Calculated properties

| formula | space group | functional | formation energy [eV atom⁻¹] |
|---|---|---|---|
| Zr$_2$TiPtSi$_4$ | No. 6 | r2SCAN meta-GGA | -0.70 |
| Ba$_2$MgB$_2$O$_6$ | No. 166 | r2SCAN meta-GGA | -3.05 |
| HfWS2Te2 | P-6m2 | rev-vdW-DF2 | -0.84 |
| ordered ZrTe$_{0.5}$Se$_{0.5}$ | No. 74 | r2SCAN+D3(BJ) | -1.21 |
| ZrNiCuAl | No. 187 | SevenNet-l3i5 (machine-learned potential) | -0.49 |
| silver aluminum oxide | No. 156 | RPA@r2SCAN | -2.16 |
| SnHg$_4$S$_2$Te$_3$ | No. 8 | r2SCAN-L | -0.10 |
| AlB$_3$PNAs$_2$ | No. 8 | r2SCAN meta-GGA | 0.00 |